1. TlScS2 in P6_3/mmc, (11-20) slab, 3.7 Å film: r²SCAN average nearest-neighbor distance 2.617 Å, film thickness (nucleus to nucleus) 2.272 Å, shortest nearest-neighbor distance 2.449 Å
2. Au (gold), (001) film, about 10 Å thick, with Pt for the outermost Au: PBE average nearest-neighbor distance 2.867 Å, thickness between the outermost atoms 8.084 Å, shortest interatomic distance between a substituted site and the remainder of the film 2.849 Å
3. WC-type niobium nitride, (11-20) slab, 14.8 Å film: PBE average nearest-neighbor distance 2.189 Å, film thickness (nucleus to nucleus) 13.13 Å, shortest nearest-neighbor distance 2.057 Å
4. VO2 in Pnma, (010) surface, 3.9 Å film: PBE average nearest-neighbor distance 1.787 Å, film thickness (nucleus to nucleus) 2.348 Å, shortest nearest-neighbor distance 1.778 Å
5. VFeB2 in Amm2, (010) surface, 4.5 Å film: PBE average nearest-neighbor distance 1.936 Å, film thickness (nucleus to nucleus) 2.919 Å, shortest nearest-neighbor distance 1.713 Å
6. NbSSe in Pm, sheet, 2 layers: PBE+D3(BJ) average nearest-neighbor distance 2.505 Å, thickness between the outermost atoms 9.459 Å, average spacing between neighboring layers 6.104 Å
7. rutile hafnium oxide, (001) slab, 4.8 Å film: PBE average nearest-neighbor distance 1.999 Å, film thickness (nucleus to nucleus) 3.088 Å, shortest nearest-neighbor distance 1.980 Å
8. Fe2STe in P21/m, sheet, 1 layer: PBE+D3(BJ) (remark: doubtful) average nearest-neighbor distance 2.268 Å, thickness between the outermost atoms 3.639 Å, unit cell dimension a 3.639 Å, b 7.186 Å
9. SnGe3S4, sheet: PBE average nearest-neighbor distance 2.445 Å, thickness between the outermost atoms 2.757 Å, unit cell dimension a 7.583 Å, b 8.749 Å, mean bond length at the Ge site for 3-fold coordination 2.465 Å, mean bond length at the Sn site for 3-fold coordination 2.672 Å
10. TiGeSi in C2/c, (001) slab, 4.4 Å film: PBE average nearest-neighbor distance 2.532 Å, film thickness (nucleus to nucleus) 2.453 Å, shortest nearest-neighbor distance 2.418 Å
11. NbLuSe6 in Pm, sheet, 2 layers: PBE+D3(BJ) average nearest-neighbor distance 2.585 Å, thickness between the outermost atoms 16.20 Å, average spacing between neighboring layers 9.495 Å
12. WSeTe in P-3m1, sheet, 3 layers: rev-vdW-DF2 average nearest-neighbor distance 2.617 Å, thickness between the outermost atoms 17.05 Å, average spacing between neighboring layers 6.725 Å
13. Pt2Mo-type VNi2 in Immm, (001) surface, 11.3 Å film: PBEsol average nearest-neighbor distance 2.473 Å, film thickness (nucleus to nucleus) 9.903 Å, shortest nearest-neighbor distance 2.470 Å
14. ZnSe (zinc selenide), (110) film, about 8 Å thick, with S for the outermost Se: PBEsol average nearest-neighbor distance 2.315 Å, thickness between the outermost atoms 5.977 Å, shortest interatomic distance between a substituted site and the remainder of the film 2.284 Å
15. Sn4As3 in R-3m, (10-11) slab, 7.0 Å film: PBEsol average nearest-neighbor distance 2.741 Å, film thickness (nucleus to nucleus) 5.936 Å, shortest nearest-neighbor distance 2.683 Å
16. MoNbN2 in P3m1, (11-20) slab, 4.4 Å film: PBE average nearest-neighbor distance 2.072 Å, film thickness (nucleus to nucleus) 2.809 Å, shortest nearest-neighbor distance 1.986 Å
17. TlCsClI in P4mm, (110) slab, 3.4 Å film: r²SCAN average nearest-neighbor distance 3.152 Å, film thickness (nucleus to nucleus) 0.000 Å, shortest nearest-neighbor distance 2.773 Å
18. TiHfS2Se2 in P2/m, sheet, 3 layers: r2SCAN+D3(BJ) average nearest-neighbor distance 2.497 Å, thickness between the outermost atoms 15.12 Å, average spacing between neighboring layers 5.997 Å
19. AgCl (silver chloride), (001) film, about 11 Å thick, with Na for the outermost Ag: PBEsol average nearest-neighbor distance 2.724 Å, thickness between the outermost atoms 8.401 Å, shortest interatomic distance between a substituted site and the remainder of the film 2.727 Å
20. Pt3Sc2Si2, (010) film, about 13 Å thick, with La for the outermost Sc: PBEsol average nearest-neighbor distance 2.529 Å, thickness between the outermost atoms 12.16 Å, shortest interatomic distance between a substituted site and the remainder of the film 2.904 Å
21. Si3CGe2 in Imm2, (100) slab, 7.2 Å film: PBEsol average nearest-neighbor distance 2.028 Å, film thickness (nucleus to nucleus) 6.119 Å, shortest nearest-neighbor distance 1.797 Å
22. HgTe (mercury telluride) in F-43m, (110) slab, 11.5 Å film: r²SCAN average nearest-neighbor distance 2.801 Å, film thickness (nucleus to nucleus) 9.715 Å, shortest nearest-neighbor distance 2.778 Å
23. Bi2ZnO6 in P4_2/mnm, (001) slab, 19.9 Å film: PBE average nearest-neighbor distance 2.097 Å, film thickness (nucleus to nucleus) 18.71 Å, shortest nearest-neighbor distance 2.007 Å
24. Mg2PCl in P-6m2, (11-20) slab, 11.2 Å film: r²SCAN average nearest-neighbor distance 2.535 Å, film thickness (nucleus to nucleus) 9.348 Å, shortest nearest-neighbor distance 2.440 Å